DFT results

Formula & Case & Method & Remark & Result \\
\hline
Ti vacancy in a stack of orthorhombic Hf0.5Zr0.5O2 between TiN(111) electrodes & electrode surface layer at interface 1, site coordination 3 N + 1 O + 1 Zr, 6.3×10¹³/cm² & LAK & one site in one model; the defect moves or rebonds away from this site; includes another atom's leaving its site; includes a wider rearrangement of the stack; far spins add noise; not checked against measurements & formation energy at the electrode's Fermi level (against hcp Ti) 1.18 eV \\
amorphous mixed oxide of indium, gallium and zinc in the atomic proportions 4:2:3 & In atom (bonded to 6 O; 3.14 Å from the defect) at an O vacancy (charge 0; the missing O was bonded to 4 In; nearest metals In at 2.2 Å, In at 2.2 Å, In at 2.4 Å, In at 2.4 Å and In at 3.1 Å) & r2SCAN & such values missed their lab check, which had only other elements; a learned potential made the glass & ¹¹⁵In C_Q 169 MHz; asymmetry parameter η of the electric field gradient tensor 0.56 \\